Relaxed structures from a DFT study of N on O's site next to Sn on In's site in In2O3 (Ia-3); on the In site with 6 O at a mean 2.18 Å

They can include metastable forms, forms that only their symmetry keeps from distorting, and reference structures, such as a clean host or a free molecule. Many lattices were held, and may come from another functional. Learned potentials proposed many of the starting structures, and made any amorphous part.

A supercell with the defect (63 In, 1 N, 95 O and 1 Sn atoms, charge +1, net moment 1 μB), relaxed in HSE06:
160
Lattice="0 -10.157 -10.157 0 -10.157 10.157 -10.157 0 10.157" pbc="T T T"
In -2.19 -10.155 -7.617
O -0.967 -11.575 -6.412
O -1.417 -8.811 -6.044
In -0.001 -15.233 -5.075
In -2.541 -12.354 -5.084
In -5.073 -10.16 -5.078
In -0.004 -10.155 -5.067
In 0.001 -5.08 -5.078
O -1.424 -13.89 -4.105
O -3.647 -8.822 -4.102
O -4.107 -11.588 -3.74
O -0.971 -6.506 -3.736
O -1.342 -11.124 -3.643
In -0.013 -12.697 -2.878
In -2.197 -15.239 -2.541
In -2.895 -10.18 -2.537
In -2.193 -5.082 -2.546
In -5.092 -12.699 -2.199
In -0.001 -7.605 -2.194
O -3.736 -14.267 -1.426
O -6.428 -11.124 -1.42
O -1.302 -9.268 -1.362
O -0.967 -13.804 -1.343
O -4.077 -8.742 -1.347
O -0.967 -3.676 -1.344
O -1.416 -16.569 -0.968
O -3.678 -11.505 -0.975
O -1.42 -6.457 -0.976
In -2.553 -13.04 -0.015
In -7.622 -12.351 0.001
In -5.088 -10.158 0.003
Sn -0.024 -10.14 0.018
In -2.558 -7.958 0.005
In -5.066 -5.092 -0.006
In -0.001 -5.083 0.008
In -2.537 -2.885 0.001
In 0 0.001 0
O -1.442 -11.434 0.889
O -3.648 -16.572 0.967
O -6.494 -8.81 0.974
O -3.653 -6.42 0.977
O -1.421 -1.345 0.971
O -0.964 -18.888 1.346
O -4.103 -13.809 1.341
O -6.052 -11.575 1.348
O -0.93 -8.76 1.309
O -4.114 -3.654 1.338
O -1.337 -14.225 1.418
O -8.815 -11.125 1.423
O -3.725 -9.176 1.421
O -6.423 -6.044 1.416
O -1.346 -4.111 1.421
In -0.011 -12.7 2.215
In -5.087 -7.612 2.203
In -0.001 -2.538 2.197
In -2.88 -15.227 2.538
In -7.278 -10.157 2.544
In -2.885 -5.073 2.545
In -2.222 -10.157 2.551
In -5.09 -12.699 2.885
In -10.155 -7.614 2.886
In -5.081 -2.543 2.881
O -3.736 -0.971 3.647
O -4.103 -16.656 3.731
O -1.342 -16.199 3.652
O -6.424 -14.262 3.66
O -9.188 -13.807 3.745
O -1.007 -11.575 3.721
O -3.755 -11.129 3.655
O -8.814 -9.19 3.679
O -6.053 -8.735 3.738
O -4.11 -6.496 3.735
O -1.342 -6.05 3.656
O -6.424 -4.106 3.658
O -3.659 -13.892 4.104
O -6.517 -11.497 4.121
O -1.428 -8.81 4.081
O -8.736 -6.427 4.11
O -3.659 -3.735 4.106
In -2.541 -17.431 5.072
In -5.077 -15.24 5.069
In -7.62 -13.04 5.09
In -2.55 -12.356 5.081
In -5.085 -10.155 5.081
In -0.01 -10.158 5.077
In -7.615 -7.959 5.082
In -2.542 -7.271 5.075
In -5.08 -5.076 5.081
In -7.617 -2.881 5.077
O -6.493 -16.585 6.045
O -1.422 -13.893 6.048
O -3.657 -8.813 6.043
O -8.743 -11.504 6.108
O -6.499 -6.421 6.052
O -6.046 -13.821 6.415
O -4.108 -11.574 6.419
O -0.971 -6.501 6.421
O -6.055 -3.657 6.42
O -6.418 -19.347 6.498
O -3.732 -16.211 6.495
O -8.815 -14.259 6.513
O -1.346 -11.128 6.493
O -6.425 -9.181 6.511
O -9.184 -8.739 6.456
O -3.735 -6.049 6.498
O -8.815 -4.113 6.503
In -5.07 -17.781 7.269
In 0 -12.7 7.272
In -5.074 -7.612 7.274
In -7.268 -15.255 7.602
In -2.881 -10.152 7.614
In -7.959 -10.146 7.623
In -7.274 -5.081 7.618
In -5.057 -12.712 7.942
In -10.156 -17.772 7.965
O -8.808 -16.198 8.739
O -3.724 -14.272 8.735
O -6.441 -11.143 8.723
O -1.344 -9.183 8.737
O -8.81 -6.073 8.744
O -6.04 -16.672 8.811
O -4.106 -8.737 8.809
O -6.055 -6.504 8.817
O -9.191 -1.421 8.811
O -9.233 -11.538 8.915
O -8.736 -18.966 9.189
O -6.477 -13.916 9.158
O -3.667 -11.506 9.181
O -6.505 -3.737 9.187
O -8.797 -8.845 9.253
In -7.559 -12.403 10.117
In -5.071 -10.155 10.145
In -7.617 -17.428 10.156
In -10.152 -15.222 10.151
In -2.534 -7.96 10.156
In -7.614 -7.266 10.175
In -5.079 -5.077 10.157
O -8.715 -13.845 11.117
O -6.476 -8.804 11.109
O -8.738 -3.737 11.131
O -9.187 -16.626 11.504
O -6.086 -11.594 11.475
O -9.19 -6.503 11.507
O -3.731 -9.19 11.573
O -6.421 -6.044 11.584
N -8.94 -10.985 11.669
In -5.065 -7.61 12.345
In -7.957 -15.234 12.702
In -7.238 -10.13 12.706
In -7.962 -5.071 12.703
In -10.149 -7.61 13.053
O -8.824 -9.181 13.822
O -9.188 -13.824 13.891
O -6.045 -8.729 13.889
O -6.489 -11.499 14.257
O -8.732 -6.417 14.272
In -7.619 -7.962 15.243
O -8.741 -11.502 16.196
O -9.189 -8.737 16.58
In -7.967 -10.157 17.773
